C3Hf2Ti [#10]
functional: PBEsol
density of states within about 0.4 eV of the Fermi energy: 0.151 states/eV per atom

spinel Co2NiS4, uniaxial [110] strain of -0.8%
functional: PBE
density of states within about 0.4 eV of the Fermi energy: 0.531 states/eV per atom

Co4NiSi10 [#166], [1-100]–[0001] shear strain: +4.5%
functional: r²SCAN
density of states within about 0.4 eV of the Fermi energy: 0.277 states/eV per atom
ΔE vs. the undeformed cell: 6.125 meV atom⁻¹
shearing stress (τ): 3.471 GPa

HfO8Ta2Ti [#6], pressurized to 8 GPa
functional: LAK
density of states within about 0.4 eV of the Fermi energy: 0.350 states/eV per atom
spin polarization near the Fermi level: 41.46 %
maximum site-projected spin moment: 0.622 μ_B

HfNbS8V2 [#10]
functional: revPBE
remark: doubtful: the average over energy may be far from the value at the Fermi level itself, and can even change the other way
density of states within about 0.4 eV of the Fermi energy: 0.615 states/eV per atom

Al3AsB3N5 [#38]
functional: LAK
density of states within about 0.4 eV of the Fermi energy: 0.097 states/eV per atom

O24Sn11V [#25], using the Zr11VO24 cell parameters
functional: PBE
remark: doubtful
density of states within about 0.4 eV of the Fermi energy: 0.085 states/eV per atom

TiVO4 [Pmn21]
functional: PBEsol
density of states within about 0.4 eV of the Fermi energy: 0.349 states/eV per atom
spin polarization near the Fermi level: 85.48 %
maximum site-projected spin moment: 0.976 μ_B

Cu2OS [P21/m]
functional: SCAN
density of states within about 0.4 eV of the Fermi energy: 0.499 states/eV per atom

I2MoP2W [#26], pressurized to 4 GPa
functional: rev-vdW-DF2
density of states within about 0.4 eV of the Fermi energy: 0.554 states/eV per atom

rock-salt HgTe [Fm-3m]
functional: PBEsol
density of states within about 0.4 eV of the Fermi energy: 0.497 states/eV per atom

RhCo11 [Pmm2], at 5 GPa
functional: LDA
density of states within about 0.4 eV of the Fermi energy: 1.285 states/eV per atom
spin polarization near the Fermi level: -7.57 %
maximum site-projected spin moment: 1.594 μ_B

Cd6S3Se2Te [#123]
functional: r²SCAN
remark: doubtful
density of states within about 0.4 eV of the Fermi energy: 0.091 states/eV per atom

HfO8Ta3 [#47], uniaxial [010] strain of -3%
functional: PBEsol
density of states within about 0.4 eV of the Fermi energy: 0.425 states/eV per atom
ΔE vs. the undeformed cell: 13.17 meV atom⁻¹
uniaxial stress (+ tensile, − compressive): -11.72 GPa

Co2Cu7Fe3 [#115], pressurized to 8 GPa
functional: RPBE
density of states within about 0.4 eV of the Fermi energy: 0.863 states/eV per atom
spin polarization near the Fermi level: -62.49 %
maximum site-projected spin moment: 2.606 μ_B

CN2NbW2 [#156], pressurized to 8 GPa
functional: PBEsol
density of states within about 0.4 eV of the Fermi energy: 0.512 states/eV per atom

AuCoSn2 [#156], (0001)-plane biaxial strain: +1%
functional: PBEsol
remark: doubtful: the average over energy may be far from the value at the Fermi level itself, and can even change the other way
density of states within about 0.4 eV of the Fermi energy: 0.680 states/eV per atom

Pd2RuSi8Ti [#10], pressurized to 4 GPa
functional: r²SCAN
density of states within about 0.4 eV of the Fermi energy: 0.354 states/eV per atom

NiPd [#59], (110)-layered antiferromagnetic order
functional: revPBE
remark: doubtful
density of states within about 0.4 eV of the Fermi energy: 1.831 states/eV per atom

Ni2Ge [Pnma], -3% biaxial strain in the (100) plane, other dimensions held
functional: PBEsol+SOC
density of states within about 0.4 eV of the Fermi energy: 0.437 states/eV per atom

C2TaTiVW [#6], uniaxial [100] strain of +0.75%
functional: r²SCAN
density of states within about 0.4 eV of the Fermi energy: 0.402 states/eV per atom
ΔE vs. the undeformed cell: 0.803 meV atom⁻¹
uniaxial stress (+ tensile, − compressive): 2.930 GPa

orthorhombic PtSi
functional: PBEsol
density of states within about 0.4 eV of the Fermi energy: 0.243 states/eV per atom

Zr3CoNi4Si4 [Pm], on the lattice of Ti3CoNi4Si4
functional: PBEsol
density of states within about 0.4 eV of the Fermi energy: 0.614 states/eV per atom

COZr2 [#123]
functional: PBEsol
density of states within about 0.4 eV of the Fermi energy: 0.365 states/eV per atom

La4LuSc3Si4 [#12], uniaxial [001] strain of -0.5%
functional: WC
density of states within about 0.4 eV of the Fermi energy: 1.093 states/eV per atom

MoReS8Sn2 [#156], (0001)-plane biaxial strain: -1%
functional: PBE+D3(BJ)
density of states within about 0.4 eV of the Fermi energy: 0.232 states/eV per atom
ΔE vs. the undeformed cell: 2.984 meV atom⁻¹
direction-averaged in-plane stress σip (positive for tension): -2.425 GPa

S2V [#205], (001)-plane biaxial strain: -1%
functional: revPBE
remark: doubtful
density of states within about 0.4 eV of the Fermi energy: 0.920 states/eV per atom
spin polarization near the Fermi level: 47.66 %

NiPd5Te6 [#164]
functional: MS2
density of states within about 0.4 eV of the Fermi energy: 0.557 states/eV per atom

B6N5P [Cm]
functional: PBE+D3
density of states within about 0.4 eV of the Fermi energy: 0.102 states/eV per atom

Ni3O4 spinel, (001)-plane biaxial strain: +1%
functional: PBEsol
density of states within about 0.4 eV of the Fermi energy: 0.637 states/eV per atom
ΔE vs. the undeformed cell: 1.345 meV atom⁻¹
direction-averaged in-plane stress σip (positive for tension): 2.223 GPa

Pt3SSe7Ti [#6], uniaxial [010] strain of +2.4%
functional: r²SCAN+D3(BJ)
density of states within about 0.4 eV of the Fermi energy: 0.183 states/eV per atom
ΔE vs. the undeformed cell: 4.776 meV atom⁻¹
uniaxial stress (+ tensile, − compressive): 2.948 GPa

Co6Ge3NbSi3 [#183]
functional: PBEsol
density of states within about 0.4 eV of the Fermi energy: 0.680 states/eV per atom